MgHg3S4 (space group I-42m) by hybrid DFT (HSE06) -> calculated Eg 1.37 eV
tetragonal Ag2ClI (space group No. 123) by evGW0@PBEsol -> calculated Eg 1.63 eV
CdI2-type S2Si (space group No. 164), -0.5% uniaxial strain along [11-20] by mBJ -> calculated Eg 2.26 eV
ScAuAg (space group I4mm), +1% uniaxial strain along [110] by HSE12s -> calculated Eg 0.00 eV
orthorhombic intermetallic NiAgIn (space group No. 74) by DFT-PBEsol -> calculated Eg 0.00 eV
tetragonal intermetallic CsMg4Bi3 (space group No. 123) by r2SCAN+SOC -> calculated Eg 0.48 eV
orthorhombic titanium ruthenium silicide TiRuSi2 (space group No. 31) by hybrid DFT (HSE06) -> calculated Eg 0.00 eV
BaSrCd4Ag2Zn2 (space group Amm2) by hybrid DFT (HSE06) -> calculated Eg 0.00 eV